Calculated properties

MoNi$_{2}$Si$_{2}$(100) surface [P4/mbm, tetragonal], 10.1 Å thick by hybrid DFT (HSE06) → calculated bandgap energy 0.00 eV
Fe, (0001) thin film, ~8 Å thick by MS0 (remark: doubtful) → E$_{vac}$ − E$_{F}$ 4.99 eV
Na2ThAg2Se4 [C2/m], (001) surface, 20.8 Å film by vdW-DF2 → electron affinity (EA) 3.17 eV
Cs$_{2}$NiBr$_{5}$ [I4mm, tetragonal] by PET-OMat-S (machine-learned potential) → minimum optical phonon frequency ω$_{min}$ at the Γ point (imaginary modes negative) 28.99 cm^-1
MoSeTe, P-on-Te substitution ($\mathrm{P_{Te}}$) in a sheet, sublattice concentration 1/12 by DFT (PBEsol) (remark: doubtful) → VBM depth below vacuum 5.00 eV
Au$_{3}$InSnBi [R3, rhombohedral], neutral H interstitial ($\mathrm{H_{i}}$), 24-site supercell by hybrid DFT (HSE06) → density of states N(E) averaged over approximately E$_{F}$ ± 0.4 eV 0.346 states/eV per atom
Co$_{8}$Al(110) surface [I4/mmm, tetragonal], 10.5 Å thick by DFT (r2SCAN) → density of states N(E) averaged over approximately E$_{F}$ ± 0.2 eV 0.628 states/eV per atom, near-E$_{F}$ spin polarization -48.99 %, maximum atom-resolved spin moment 1.937 μ_B
Ti$_{3}$TaC$_{2}$N$_{2}$(11$\bar{2}$0) surface [R$\bar{3}$m, rhombohedral], 4.6 Å thick by rev-vdW-DF2 → density of states N(E) averaged over approximately E$_{F}$ ± 0.2 eV 0.479 states/eV per atom